Calculated properties

N-type conduction in ordered Hg0.5Zn0.5Se in Cm, monoclinic was studied in r2SCAN+SOC (remark: The undoped crystal's own electrons and holes change the coefficient by 10 μV/K or more up to 10¹⁸ per cm³ at 900 K, and the second set's often at heavier doping and lower temperature too. Those values hang on the gap, and on giving electrons and holes the same relaxation time. r2SCAN usually makes a gap too narrow. HSE06 gives these bands a gap of 0.84 eV), where its thermoelectric power (TEP) at 600 K with doping of 1e+18 per cubic centimetre equals -214 μV/K and its thermoelectric power (TEP) at 600 K with doping of 1e+19 per cubic centimetre equals -90 μV/K. Within HSE06+SOC, hole-type charge carriers in high cristobalite (SiO2) is found to have a thermoelectric power (TEP) at 600 K with doping of 1e+18 per cubic centimetre of 813 μV/K, a thermoelectric power (TEP) at 600 K with doping of 1e+19 per cubic centimetre of 614 μV/K, a thermoelectric power (TEP) at 600 K with doping of 1e+20 per cubic centimetre of 416 μV/K and a thermoelectric power (TEP) at 600 K with doping of 1e+21 per cubic centimetre of 217 μV/K. N-type conduction in KTlO2 in R-3m, rhombohedral was studied in HSE06+SOC, where its thermoelectric power (TEP) at 600 K with doping of 1e+18 per cubic centimetre equals -440 μV/K, its thermoelectric power (TEP) at 600 K with doping of 1e+19 per cubic centimetre equals -247 μV/K and its thermoelectric power (TEP) at 600 K with doping of 1e+20 per cubic centimetre equals -90 μV/K. N-type conduction in ZnSnAsP in Cc, monoclinic was studied in r2SCAN+SOC (remark: The undoped crystal's own electrons and holes change the coefficient by 10 μV/K or more up to 10¹⁸ per cm³ at 900 K, and the second set's often at heavier doping and lower temperature too. Those values hang on the gap, and on giving electrons and holes the same relaxation time. r2SCAN usually makes a gap too narrow. HSE06 gives these bands a gap of 1.14 eV), where its thermoelectric power (TEP) at 600 K with doping of 1e+18 per cubic centimetre equals -257 μV/K, its thermoelectric power (TEP) at 600 K with doping of 1e+19 per cubic centimetre equals -130 μV/K and its thermoelectric power (TEP) at 600 K with doping of 1e+20 per cubic centimetre equals -136 μV/K.